| Crystal | System | Functional | Remark | q_Bader(N), second atomic layer [e] | Bader charge of the N atom (in the third atomic layer (between the dimer rows)) [e] | Bader charge of the N atom (in the fourth atomic layer (between the dimer rows)) [e] | Bader charge of the N atom (in the fourth atomic layer (under a dimer row)) [e] |
|---|---|---|---|---|---|---|---|
| clean diamond (001) 2x1 | neutral N atom on C's site, periodic surface cell, 1.01 nm² | r2SCAN+rVV10 | a carrier lies partly on the slab's underside; its electronic state is in doubt; the reference's carrier lies at the surface, so it depends on that one's depth | -0.88 | -0.82 | -0.82 | -0.95 |